Within r2SCAN with hybrid band edges, a Hf2Ta2O9/GaN stack (remark: a learned potential made the glass) is found to have a hole barrier of 1.34 eV.
hexagonal ZnO(10-10) with a cubic HfRu(100) overlayer was studied in r2SCAN+rVV10, where its shortest distance across equals 2.00 Å and its interface dipole equals 0.0865 eV.